DFT results

At the DFT-PBEsol level, Ti at the Σ11 (113)[1-10] symmetric tilt grain boundary in fcc Cu (one solute atom per 0.85 nm²) (remark: the same calculation in r2SCAN missed its lab check) shows an energy change on moving the solute from a substitutional site in bulk Cu to the most stable segregation site of -0.18 eV.
At the DFT-r2SCAN level, Co at the coincidence interface of Cu(001) with TiN(001) (substituting on the most open Cu site, one solute atom per 0.83 nm², matched at 13:9 surface cells, rotated by 33.7°, TiN strained by 1.5% and 1.5%) (remark: not checked against measurements; an idealized interface, with no sites tried inside the TiN) shows an E_seg vs. substitutional solute in bulk Cu (E_seg < 0: segregation favored) of -0.08 eV.
According to DFT-r2SCAN, Sn at the coincidence interface of Cu(111) with Ta-terminated WC-type TaN(0001) (most stable interstitial site, one solute atom per 0.66 nm², matched at 4:3 surface cells, rotated by 30°, TaN strained by -0.6% and -0.6%) (remark: not checked against measurements; an idealized interface, with no sites tried inside the TaN) has an E_seg vs. substitutional solute in bulk Cu (E_seg < 0: segregation favored) of 1.03 eV.
According to DFT-PBEsol, P at the coincidence interface of Cu(111) with Si-terminated 3C-SiC(111) (one solute atom per 0.72 nm², matched at 13:9 surface cells, rotated by 13.9°, SiC strained by -1.4% and -1.4%) (remark: not checked against measurements; an idealized interface, with no sites tried inside the SiC) has an energy change on moving the solute from a substitutional site in bulk Cu to the most stable segregation site of -0.78 eV.
At the DFT-r2SCAN level, Zn at the Cu(111)/Ru(0001) coincidence interface (substituting on the most open Cu site, one solute atom per 0.72 nm², matched at 13:12 surface cells, rotated by 16.1°, Ru strained by -2.7% and -2.7%) (remark: not checked against measurements; an idealized interface, with no sites tried inside the Ru) shows an E_seg vs. substitutional solute in bulk Cu (E_seg < 0: segregation favored) of -0.08 eV.
At the DFT-PBEsol level, Si at the coincidence interface of Cu(111) with β-Si3N4(0001) (one solute atom per 0.50 nm², matched at 9:1 surface cells, rotated by 0°, Si3N4 strained by -0.3% and -0.3%) (remark: not checked against measurements; an idealized interface, with no sites tried inside the Si3N4) shows an energy change on moving the solute from a substitutional site in bulk Cu to the most stable segregation site of -0.25 eV.